Simulation summary

Formula & Space group & Case & Method & Result \\
\hline
ZnCu₂CrN & P4/mmm, No. 123 & ε_biax = -4.5% in the (001) plane, all other strains zero & DFT-r2SCAN & density of states within about 0.2 eV of the Fermi level 0.339 states/eV per atom; spin polarisation near the Fermi level 2.18 %; largest spin moment on one atom 2.639 μB \\
C8H6N2O2Te4 & P-1 & at 1.5 GPa & optB86b-vdW & density of states within about 0.4 eV of the Fermi level 0.077 states/eV per atom \\